DFT results

According to r²SCAN with half a core hole, an O atom (neighbours Ga at 1.81 Å (which has 4 O), Zn at 1.92 Å (4 O), In at 2.17 Å (4 O); 3.32 Å from the defect) at an O vacancy (charge 0; the missing O was bonded to 2 In and 1 Ga; nearest metals In at 1.5 Å, Ga at 1.7 Å, In at 2.5 Å, Zn at 3.2 Å and In at 3.5 Å) in amorphous InGaZnO₄ with a low mass density of 5.53 g cm⁻³ (broadening of 1 eV, energy axis shifted so the ZnO peak matches experiment) (remark: such values missed their lab check; a learned potential made the glass) has a 5th peak energy in O K-XANES (of 5 peaks) of 544.0 eV.